With SCAN, we obtain for orthorhombic Ru6 Ta1 Ti5 in Cmmm a calculated bandgap energy of 0.00 eV.

Calculations on orthorhombic Cu3 O5 Sr2 in Cmmm (under uniaxial strain of +1.6% in the [100] direction, other dimensions fixed) with HSE06 yield a calculated bandgap energy of 0.00 eV.

With v2-sregTM, we obtain for Co3CuAl2 in P3m1 (at 4.5 GPa) a calculated bandgap energy of 0.00 eV.

Calculations on delta-MoN in P6₃mc (under 20 GPa pressure) with SOGGA yield a calculated bandgap energy of 0.00 eV. As measured, MoN (hexagonal, ordered, P63mc) at ambient pressure has a band gap of 0 eV (a metal, no gap).

With HSE06, we obtain for monoclinic Ca1 N4 Sr1 in C2 a calculated bandgap energy of 0.00 eV.

Calculations on orthorhombic Ba2 O5 Sc2 in Pbam (under 4 GPa pressure) with RS-DDH yield a calculated bandgap energy of 4.80 eV.

Calculations on orthorhombic Ge2 Pb1 Si5 in Pmm2 with Hartree-Fock yield a calculated bandgap energy of 5.36 eV.

Calculations on HfNb3O8 in R-3m with PBEsol yield a calculated bandgap energy of 0.00 eV.

Calculations on Pd3Bi in I4/mmm with HSE06 yield a calculated bandgap energy of 0.00 eV.

With HSE06, we obtain for trigonal S10 V4 Zr1 in P3̄m1 ((0001)-plane biaxial strain: -3%) a calculated bandgap energy of 0.00 eV.

Calculations on triclinic C₉H₁₁NS₃ in P1 with r2SCAN+D3(BJ) yield a calculated bandgap energy of 3.03 eV.

Calculations on cubic Na2 O6 Ru1 Sc1 in Fm3̄m with PBEsol yield a calculated bandgap energy of 0.00 eV.